[rev-vdW-DF2] surface reaction CH3CHC_ads → CH2CHC_ads + H_ads on single-crystal Ru(0001) (remark: not checked against measurements): ΔE_rxn (species adsorbed separately) = -0.19 eV